Simulation summary

Task: estimate the r²SCAN result for magnesium replacing boron (MgB) in boron nitride (BN) (#216).
Answer: Q_Bader(Mg), q = +1 1.67 e and Q_Bader(Mg), q = -1 1.67 e

Q: What does r²SCAN give for Mg on Zn's site in zinc-blende ZnSe (F-43m)?
A: The Q_Bader(Mg), q = 0 is 1.64 e.